DFT results

Calculations on SiH₂ on Ru(0001) with rev-vdW-DF2 yield a shortest bond from adsorbate Si to surface Ru of 2.38 Å, a shortest bond from adsorbate H to surface Ru of 1.69 Å and a longest Si-H bond length within the adsorbate of 1.88 Å.